Calculated properties

compound	space group	case	method	remark	result
orthorhombic PdPtMo	Imm2	-	r²SCAN	-	density of electronic states g(E) within roughly 0.2 eV on either side of the Fermi level 0.637 states/eV per atom; average band velocity magnitude at E_F 4.837 10⁵ m/s
cubic CoMoTiHf(110) slab	F-43m	film thickness 8.8 Å	MS-B86bl	-	density of electronic states g(E) within roughly 0.2 eV on either side of the Fermi level 1.068 states/eV per atom
monoclinic SnAuPt4(001) slab	P21/m	film thickness 6.9 Å	r²SCAN	-	density of electronic states g(E) within roughly 0.2 eV on either side of the Fermi level 0.886 states/eV per atom
orthorhombic AlIr2Mg2(010) slab	Immm	film thickness 5.6 Å	r²SCAN	doubtful	density of electronic states g(E) within roughly 0.2 eV on either side of the Fermi level 0.333 states/eV per atom
hexagonal Mn3Zr3Ge2Si(10-10) slab	P-62m	film thickness 22.7 Å	GGA-PBEsol	-	density of electronic states g(E) within roughly 0.2 eV on either side of the Fermi level 0.917 states/eV per atom; spin polarisation near the Fermi level -20.47 %; largest local spin magnetic moment μ_spin 2.774 μ_B
orthorhombic Ni2Nb(001) slab	Cmcm	film thickness 11.0 Å	r²SCAN	-	density of electronic states g(E) within roughly 0.2 eV on either side of the Fermi level 0.596 states/eV per atom
trigonal Sn6CuAu3Pd2(10-10) slab	P-3m1	film thickness 10.9 Å	r²SCAN	-	density of electronic states g(E) within roughly 0.2 eV on either side of the Fermi level 0.468 states/eV per atom
tetragonal FeCoScGe2(100) slab	I-4m2	film thickness 7.7 Å	r²SCAN	-	density of electronic states g(E) within roughly 0.2 eV on either side of the Fermi level 0.512 states/eV per atom; spin polarisation near the Fermi level -12.57 %; largest local spin magnetic moment μ_spin 2.827 μ_B
tetragonal Ga4Ir5Ru	P4/mmm	-	r²SCAN	-	density of electronic states g(E) within roughly 0.2 eV on either side of the Fermi level 0.458 states/eV per atom
rhombohedral Sc2TeS(11-20) slab	R3m	film thickness 3.8 Å	v2-sregTM	-	density of electronic states g(E) within roughly 0.2 eV on either side of the Fermi level 1.002 states/eV per atom
AuBi	Fm-3m	-	r²SCAN	-	density of electronic states g(E) within roughly 0.2 eV on either side of the Fermi level 0.473 states/eV per atom; average band velocity magnitude at E_F 13.34 10⁵ m/s
Ca4Pt3	R-3m	(10-11) surface, 8.3 Å film	r²SCAN+SOC	-	density of electronic states g(E) within roughly 0.2 eV on either side of the Fermi level 0.545 states/eV per atom
orthorhombic MoZrGe(100) slab	Pnma	film thickness 10.5 Å	GGA-PBEsol	-	density of electronic states g(E) within roughly 0.2 eV on either side of the Fermi level 0.667 states/eV per atom
tetragonal GaPtZr4(100) slab	I422	film thickness 6.7 Å	r²SCAN	-	density of electronic states g(E) within roughly 0.2 eV on either side of the Fermi level 0.875 states/eV per atom
Rh7Pt2	P-31m	(0001) surface, 19.8 Å film	GGA-PBEsol	-	density of electronic states g(E) within roughly 0.2 eV on either side of the Fermi level 1.566 states/eV per atom
hexagonal Sn3Ni2RhSc3(10-10) slab	P-62m	film thickness 6.3 Å	GGA-PBEsol	-	density of electronic states g(E) within roughly 0.2 eV on either side of the Fermi level 0.775 states/eV per atom